Simulation summary

am-InGaZnO4, Ga atom (bonded to 4 O; 3.10 Å from the defect) at an O vacancy (charge +2; the missing O was bonded to 1 In, 1 Ga and 1 Zn; nearest metals Zn at 2.0 Å, Ga at 2.3 Å, In at 2.5 Å, Ga at 3.1 Å and Ga at 3.3 Å) by r2SCAN (remark: such values missed their lab check; a learned potential made the glass; the sign means little, as η is near 1) -> ⁷¹Ga QCC (C_Q) 14.3 MHz, ηQ 0.96
amorphous 5:1:3 indium-gallium-zinc oxide, Ga atom (bonded to 4 O; 3.69 Å from the defect) at interstitial H (charge +1; as a hydroxyl; nearest metals In at 2.6 Å, Zn at 2.6 Å, In at 2.6 Å, In at 2.6 Å and In at 2.7 Å) by HSE06 on r2SCAN geometries (remark: such values missed their lab check; a learned potential made the glass) -> ⁷¹Ga QCC (C_Q) -15.6 MHz
amorphous 1:1:2 indium-gallium-zinc oxide, Ga atom (bonded to 5 O; 3.63 Å from the defect) at interstitial H (charge -1; as a hydroxyl; nearest metals Zn at 2.5 Å, In at 2.6 Å, Zn at 2.6 Å, Zn at 2.9 Å and Zn at 3.0 Å) by LAK on r2SCAN geometries (remark: such values missed their lab check; a learned potential made the glass; it may ionize in a larger cell; metals trap two of the electrons, and in HSE06 such forms are almost never as stable as charge +1; includes a lasting rearrangement of the glass) -> ⁷¹Ga QCC (C_Q) 17.2 MHz
amorphous In-Ga-O with In:Ga = 1:1, Ga atom (bonded to 4 O; 3.09 Å from the defect) at an O vacancy holding one H (charge -1; as H on metal; the missing O was bonded to 3 In; nearest metals In at 1.6 Å, In at 2.1 Å, Ga at 3.1 Å, In at 3.5 Å and In at 3.6 Å) by r2SCAN (remark: such values missed their lab check; a learned potential made the glass; it may ionize in a larger cell; metals trap two of the electrons, and in HSE06 such forms are almost never as stable as charge +1) -> ⁷¹Ga QCC (C_Q) 18.8 MHz, ηQ 0.06
amorphous In-Ga-Zn oxide (In:Ga:Zn = 2:1:1), Ga atom (bonded to 4 O; 3.66 Å from the defect) at an O vacancy holding one H (charge +1; as H on metal; the missing O was bonded to 1 In, 1 Ga and 1 Zn; nearest metals Zn at 1.7 Å, In at 2.1 Å, Ga at 2.5 Å, Ga at 3.0 Å and Zn at 3.6 Å) by LAK on r2SCAN geometries (remark: such values missed their lab check; a learned potential made the glass; includes a lasting rearrangement of the glass) -> ⁷¹Ga QCC (C_Q) -18.6 MHz
amorphous In-Ga oxide (In:Ga = 3:1), Ga atom (neighbours O at 1.82, 1.87, 2.06 and 2.34 Å; H at 1.55 Å; nearest metal Ga at 2.87 Å; 1.55 Å from the defect) at an O vacancy holding two H (charge 0; as two H on metals; the missing O was bonded to 1 In and 2 Ga; nearest metals Ga at 1.9 Å, Ga at 2.0 Å, In at 2.3 Å, In at 3.2 Å and Ga at 3.2 Å) by r2SCAN (remark: such values missed their lab check; a learned potential made the glass; the sign means little, as η is near 1) -> ⁷¹Ga QCC (C_Q) -34.0 MHz, ηQ 0.92
amorphous In-Ga-Zn oxide (In:Ga:Zn = 1:4:1), Ga atom (bonded to 4 O at 1.83 to 1.87 Å) (the 2nd highest in coupling of 4 such), defect-free, quenched sample 1 by r2SCAN (remark: such values missed their lab check; a learned potential made the glass) -> ⁷¹Ga QCC (C_Q) 8.4 MHz, ηQ 0.73
amorphous 4:2:3 indium-gallium-zinc oxide, Ga atom (bonded to 4 O at 1.80 to 1.86 Å), defect-free, melt-quenched sample 6 by r2SCAN with semicore states (remark: such values missed their lab check; a learned potential made the glass) -> ⁷¹Ga QCC (C_Q) 16.1 MHz
amorphous Ga2O3, Ga atom (bonded to 4 O; 3.62 Å from the defect) at an O vacancy holding two H (charge +2; as one H on metal and a hydroxyl; the missing O was bonded to 3 Ga; nearest metals Ga at 1.8 Å, Ga at 1.8 Å, Ga at 2.6 Å, Ga at 3.1 Å and Ga at 3.5 Å) by LAK on r2SCAN geometries (remark: such values missed their lab check; a learned potential made the glass) -> ⁷¹Ga QCC (C_Q) -13.4 MHz
amorphous In-Ga-Zn oxide (In:Ga:Zn = 1:3:2), Ga atom (neighbours O at 1.83, 1.83, 1.92 and 2.02 Å; nearest metal Zn at 2.89 Å; 2.49 Å from the defect) at an O vacancy (charge +2; the missing O was bonded to 1 In and 3 Ga; nearest metals Ga at 2.2 Å, In at 2.3 Å, Ga at 2.5 Å, Ga at 2.6 Å and Ga at 3.0 Å) by LAK on r2SCAN geometries (remark: such values missed their lab check; a learned potential made the glass; the sign means little, as η is near 1) -> ⁷¹Ga QCC (C_Q) 31.1 MHz, ηQ 0.95
amorphous In-Ga-Zn oxide (In:Ga:Zn = 5:1:6), Ga atom (bonded to 5 O; 3.75 Å from the defect) at an O vacancy (charge +2; the missing O was bonded to 3 In and 1 Zn; nearest metals In at 2.4 Å, In at 2.5 Å, Zn at 2.7 Å, In at 2.9 Å and Zn at 3.1 Å) by LAK on r2SCAN geometries (remark: such values missed their lab check; a learned potential made the glass) -> ⁷¹Ga QCC (C_Q) -5.9 MHz
amorphous In-Ga-O with In:Ga = 1:2, Ga atom (bonded to 4 O; 3.27 Å from the defect) at an O vacancy (charge 0; the missing O was bonded to 4 In; nearest metals In at 1.9 Å, In at 2.1 Å, In at 2.2 Å, Ga at 3.3 Å and In at 3.6 Å) by LAK on r2SCAN geometries (remark: such values missed their lab check; a learned potential made the glass) -> ⁷¹Ga QCC (C_Q) 5.0 MHz
amorphous In-Ga-O with In:Ga = 1:5, Ga atom (bonded to 4 O; to 5 O without the defect; 3.90 Å from the defect) at interstitial H (charge -1; as H on metal; nearest metals Ga at 1.7 Å, In at 2.3 Å, Ga at 2.5 Å, In at 2.8 Å and In at 3.1 Å) by r2SCAN (remark: such values missed their lab check; a learned potential made the glass; usually not the lowest form at this charge) -> ⁷¹Ga QCC (C_Q) -27.6 MHz, ηQ 0.40
amorphous Ga-Zn oxide (Ga:Zn = 5:1), Ga atom (with a share of the trapped electrons; neighbours O at 1.92, 1.97 and 1.98 Å; nearest metal Ga at 2.54 Å; 2.86 Å from the defect) at interstitial H (charge -1; as a hydroxyl; nearest metals Zn at 2.4 Å, Ga at 2.4 Å, Ga at 2.9 Å, Ga at 3.1 Å and Ga at 3.6 Å) by HSE06 on r2SCAN geometries (remark: such values missed their lab check; a learned potential made the glass; metals trap two of the electrons, and in HSE06 such forms are almost never as stable as charge +1; includes a lasting rearrangement of the glass) -> ⁷¹Ga QCC (C_Q) -28.7 MHz, ηQ 0.69
amorphous 3:1:1 indium-gallium-zinc oxide, Ga atom (bonded to 4 O at 1.81 to 1.95 Å), defect-free, melt-quenched sample 4 by r2SCAN (remark: such values missed their lab check; a learned potential made the glass) -> ⁷¹Ga QCC (C_Q) 33.3 MHz, ηQ 0.47
amorphous Ga-Zn-O with Ga:Zn = 1:1, Ga atom (bonded to 4 O at 1.88 to 1.89 Å), defect-free, melt-quenched sample 1 by HSE06 on r2SCAN geometries (remark: such values missed their lab check; a learned potential made the glass) -> ⁷¹Ga QCC (C_Q) 13.0 MHz